{"formula": "triclinic SnMnF4 (001)", "sg": "P-1, #2", "xc": "r2SCAN+U", "surface formation energy [J/m²]": 0.17}
{"formula": "rhombohedral Cr3AlMg2S8 (11-23)", "sg": "R-3m, #166", "xc": "DFT (r2SCAN)", "remark": "may be polar", "surface formation energy [J/m²]": 0.91}
{"formula": "hexagonal InPtYb (20-21)", "sg": "P-62m, #189", "xc": "DFT (r2SCAN)", "surface formation energy [J/m²]": 1.08}
{"formula": "orthorhombic WKSbO6 (112)", "sg": "Ima2, #46", "xc": "DFT (r2SCAN)", "surface formation energy [J/m²]": 1.00}
{"formula": "Zr2S3", "sg": "C2/m", "case": "(10-1) surface", "xc": "DFT-PBEsol", "surface formation energy [J/m²]": 0.61}
{"formula": "rhombohedral Nb4GaTe4Se4 (02-21)", "sg": "R3m, #160", "xc": "r2SCAN+rVV10", "remark": "may be polar", "surface formation energy [J/m²]": 0.63}
{"formula": "half-Heusler SnPdZr (110)", "xc": "DFT (r2SCAN)", "surface formation energy [J/m²]": 1.83}
{"formula": "tetragonal ZnMgSi2P4 (103)", "sg": "I-4, #82", "xc": "DFT (r2SCAN)", "remark": "may be polar", "surface formation energy [J/m²]": 1.04}
{"formula": "cubic CuMgAs (210)", "sg": "F-43m, #216", "xc": "DFT (r2SCAN)", "surface formation energy [J/m²]": 0.91}
{"formula": "orthorhombic GaNiTm (100)", "sg": "Pnma, #62", "case": "no spin", "xc": "DFT (r2SCAN)", "surface formation energy [J/m²]": 1.59}
{"formula": "monoclinic MoBa3O6 (11-3)", "sg": "P21/c, #14", "xc": "DFT (r2SCAN)", "surface formation energy [J/m²]": 0.62}
{"formula": "Nb2FeB2", "sg": "P4/mbm", "case": "(221) surface", "xc": "DFT (r2SCAN)", "surface formation energy [J/m²]": 3.37}
{"formula": "rhombohedral Ti2MnZnO6 (0001)", "sg": "R3, #146", "xc": "DFT (r2SCAN)", "surface formation energy [J/m²]": 0.81}
{"formula": "monoclinic Cu2SiSe3 (11-2)", "sg": "Cc, #9", "xc": "r2SCAN+rVV10", "surface formation energy [J/m²]": 0.57}
{"formula": "C14 TiZn2", "sg": "P63/mmc", "case": "(20-23) surface", "xc": "DFT (r2SCAN)", "surface formation energy [J/m²]": 1.85}
{"formula": "cubic Bi13O20 (211)", "sg": "I23, #197", "xc": "DFT (r2SCAN)", "surface formation energy [J/m²]": 0.46}
{"formula": "hexagonal Rh3FeY2 (10-10)", "sg": "P63/mmc, #194", "xc": "DFT (r2SCAN)", "surface formation energy [J/m²]": 1.74}
{"formula": "Ca4Al6O12S", "sg": "I-43m", "case": "(111) surface", "xc": "DFT (r2SCAN)", "remark": "may be polar", "surface formation energy [J/m²]": 1.51}
{"formula": "B2 ZnAu (211)", "xc": "DFT (r2SCAN)", "surface formation energy [J/m²]": 0.93}
{"formula": "alpha-AuTi (111)", "xc": "DFT (r2SCAN)", "surface formation energy [J/m²]": 1.73}
{"formula": "orthorhombic Rh5BaAs3 (010)", "sg": "Cmcm, #63", "xc": "DFT (r2SCAN)", "surface formation energy [J/m²]": 1.30}
{"formula": "HoMoB4", "sg": "Pbam", "case": "(041) surface", "xc": "DFT (r2SCAN)", "surface formation energy [J/m²]": 2.53}
{"formula": "monoclinic Tl8S3I2 (310)", "sg": "C2/m, #12", "xc": "r2SCAN+rVV10", "surface formation energy [J/m²]": 0.27}
{"formula": "triclinic GaFe4Mn (01-1)", "sg": "P-1, #2", "xc": "DFT (r2SCAN)", "surface formation energy [J/m²]": 1.91}
{"formula": "tetragonal TaTiSb (001)", "sg": "I4/mmm, #139", "xc": "DFT (r2SCAN)", "surface formation energy [J/m²]": 0.70}
{"formula": "monoclinic CoMnSi2 (10-1)", "sg": "P21, #4", "case": "no spin", "xc": "DFT-PBEsol", "surface formation energy [J/m²]": 2.64}
{"formula": "orthorhombic PbAg2GeS4 (001)", "sg": "Ama2, #40", "xc": "DFT (r2SCAN)", "surface formation energy [J/m²]": 0.35}
{"formula": "CaNi2SiAs", "sg": "I4mm", "case": "(103) surface, no spin", "xc": "DFT (r2SCAN)", "surface formation energy [J/m²]": 1.03}
{"formula": "tetragonal SnHgRb2Te4 (211)", "sg": "I-42m, #121", "xc": "DFT (r2SCAN)", "surface formation energy [J/m²]": 0.24}
{"formula": "monoclinic GaCoFe3 (20-1)", "sg": "Cm, #8", "xc": "DFT (r2SCAN)", "surface formation energy [J/m²]": 2.00}
{"formula": "orthorhombic Mo3Ti3B4 (013)", "sg": "Amm2, #38", "xc": "DFT (r2SCAN)", "surface formation energy [J/m²]": 3.33}
{"formula": "orthorhombic Al4FeCa (001)", "sg": "Pmma, #51", "xc": "DFT (r2SCAN)", "surface formation energy [J/m²]": 1.02}